Simulation summary

ordered Cs0.75Na0.25Pb [P21/m, #11], point defect As_Pb (5-fold site), 1 in 16 by MACE-MPA-0 (machine-learned potential) → substitution energy E_sub 0.0 eV
Rb2TeO2F4, (110)-oriented slab, about 10 Å thick ({10-10} on the underlying hexagonal axes), with K for the outermost Rb by r2SCAN → electron affinity (EA) 2.4 eV
BaNi3P2 [C2/m, #12] by SevenNet-0 (machine-learned potential) → volume 17 Å3/atom
AgTlSn2Cl6 [P1, #1], neutral point defect Ag_Sn (6-fold site), 30-atom cell, from the pure elements by BLYP (remark: doubtful: it includes the strain energy of another functional's geometry) → formation enthalpy 1.6 eV
ordered Mg0.5Cd0.5O [Pmmn, #59], (100) facet, 9.4 Å film by SevenNet-0+D3(BJ) (machine-learned potential) → surface energy σ 1.8 J m⁻²
La2RhNi3Si4 [P-4m2, #115], neutral point defect Va_Si (site 1 of 3), 30-atom cell, from the pure elements by WC (remark: doubtful: it includes the strain energy of another functional's geometry) → formation enthalpy 2.6 eV
Al2GeTe [I-42d, #122], point defect Bi_Te, 1 in 10 by r2SCAN → a-axis lattice constant 5.988 Å, lattice constant c 11.98 Å, average nearest-neighbor distance at the 4-coordinate dopant site 2.733 Å, relative variation of the volume per atom 0.337 %
Mg2Y2AgAu3 [I4mm, #107] by PBEsol → calculated bandgap 0.0 eV